Computed values

| compound | space group | functional | highest zone-center phonon frequency of the computed cell [cm⁻¹] | mixing energy relative to K<sub>2</sub>TeBr<sub>4</sub>I<sub>2</sub> and Rb<sub>2</sub>TeBr<sub>4</sub>I<sub>2</sub> in the C2/m structure [meV/atom] |
|---|---|---|---|---|
| K<sub>3</sub>RbTe<sub>2</sub>Br<sub>8</sub>I<sub>4</sub> | Pm | PET-OMAD-S+D3(BJ) (machine-learned potential) | 200.9 | 1.045 |